Computed values

- hexagonal IrCu [P-6m2, hexagonal], -2.25% axial strain in the [1-100] direction: GGA-PBEsol density of states within about 0.2 eV of the Fermi level 1.154 states/eV per atom, mean Fermi velocity 3.113 10⁵ m/s, energy relative to the unstrained cell 7.168 meV/atom, uniaxial stress, positive in tension -8.134 GPa